First-principles data

formula; space group; case; functional; remark; result; measured
CoRhAlGe2; P3m1; -; DFT (r2SCAN); -; ΔH_f -0.33 eV atom⁻¹; -
Al13AsP10S3; P3; -; r2SCAN+rVV10; -; average volume per atom 20.9 Å3/atom; -
calcite-type FeBO3; R-3c; -; DFT (r2SCAN); -; "shear modulus 102 GPa; elastic modulus (E) 260 GPa"; shear modulus = 115.1 GPa (trigonal, 298 K, Hill average from measured single-crystal stiffnesses, Brillouin scattering)
Nb3ReAu2; P2/m; -; DFT (r2SCAN); -; "mass density 13.86 g/cm3; formation energy with respect to competing phases 57 meV per atom; atomization energy per atom 5.80 eV atom⁻¹; total density of states (TDOS) at E_F 0.50 per eV per atom"; -
Li2Ca4SiTe3; Pmmn; (102) face; DFT (r2SCAN); -; E_surf 0.49 J m⁻²; -
Cd16Zn16OTe31; Cmm2; (010) face; DFT (r2SCAN); -; E_surf 0.45 J m⁻²; -
zinc zirconate (ZnZrO3); R-3; (0001) face; DFT (r2SCAN); -; ionization potential 6.72 eV; -
Ti5Si; R32; -; DFT (r2SCAN); -; average volume per atom 16.2 Å3/atom; -
BaSrLaAlO5; Ima2; -; PBEsol ΔSCF; -; Stokes shift ΔS for Ce³⁺ ions 0.31 eV; -
chalcopyrite cadmium silicon arsenide; I-42d; -; DFT (r2SCAN); -; ion-clamped dielectric constant (r²SCAN) 11.28; electronic permittivity = 11.6 (in the basal plane)
Ni3InC; Cmcm; -; DFT (r2SCAN); -; "shear modulus 61 GPa; elastic modulus (E) 161 GPa"; -
Gd12CuIn3O24; R-3; (0001) face; DFT (r2SCAN); may be polar; E_surf 1.22 J m⁻²; -